* BaCu₂SnSe₄ [Ama2, no. 40]: r²SCAN+rVV10 calculated density 5.56 g/cm³, energy above the convex hull of competing phases 4 meV atom⁻¹, atomisation energy per atom 3.97 eV per atom; vs observed: density 5.555 g/cm³ (orthorhombic, X-ray density)
* SrTi(BO₃)₂ [R3̄, no. 148]: r²SCAN E_f -3.05 eV per atom
* Hf6BC5 [C2/m]: r²SCAN ω_log 36.7 meV, λ⟨ω²⟩ (r2SCAN) 577 meV²
* AgSn₂Sb₃ [Cc, no. 9]: r²SCAN+rVV10 bulk modulus B 47 GPa
* PdPtS₂ [P4₂/m, no. 84], temperature: 300: r²SCAN κL along the highest-κ direction at 300 K (r2SCAN, BTE) 24.42 W m-1 K-1, average lattice thermal conductivity κL at 300 K without isotope scattering (Boltzmann transport equation, r2SCAN) 25.84 W m-1 K-1, Γ_4ph/Γ_total of heat-carrying phonons at 300 K (r2SCAN, BTE) 12.6 %, phonon mean free path at 50% cumulative lattice thermal conductivity at 300 K (BTE, r2SCAN) 163.6 nm, r2SCAN-BTE κl ∥ a at 300 K 23.35 W m-1 K-1, phonon thermal conductivity along b at 300 K from r²SCAN Boltzmann transport calculations 23.35 W m-1 K-1
* Mg4Se3S [P-43m]: r²SCAN volume per atom 25.4 A^3/atom
* Na₂InIrS₄ [P2/c, no. 13]: r²SCAN E_f -0.98 eV per atom
* K₂NaWF₆ [Fm3̄m, no. 225]: r²SCAN+U E_f -2.89 eV per atom
* KGaTe₂ [Cc, no. 9], gap: HSE06, wavelength: 248, period: 100, width: 30, height: 150: r²SCAN+rVV10 with the gap of HSE06, with independent particles n (film, λ = 248 nm) 2.86, extinction coefficient k of the film at 248 nm 1.44
* SiPF7 [P213], (210) surface: r²SCAN surface energy per unit area 0.04 J m-2
* Sr₂In₃GaAs₄ [P3m1, no. 156]: r²SCAN with the gap of HSE06, with independent particles extinction coefficient k of the film at 365 nm 2.53, n (film, λ = 365 nm) 3.97
* Ba₂FeO₄ [I4/mmm, no. 139]: GGA-PBEsol phonon-limited resistivity along the most conductive direction at 300 K 71.43 μΩ·cm, average current spin polarisation with electron–phonon scattering alone -2 %, unsigned mean current spin polarisation with phonon scattering alone 2 %, maximum current spin polarization in any direction (electron–phonon scattering only) 92 %